DFT results

Crystal & Case & Functional & Remark & ¹⁷O quadrupole coupling C_Q (eQV_zz/h) [MHz] & Electric-field-gradient (EFG) asymmetry η \\
\hline
amorphous In-Zn oxide (In:Zn = 5:1) & O atom (bonded to 3 In and 1 Zn; 3.02 Å from the defect) at an O vacancy (charge +2; the missing O was bonded to 3 In; nearest metals In at 2.3 Å, In at 2.5 Å, In at 3.2 Å, In at 3.6 Å and In at 3.7 Å) & r²SCAN & such values missed their lab check; a learned potential made the glass; includes a lasting rearrangement of the glass; the sign means little, as η is near 1 & 3.05 & 0.93 \\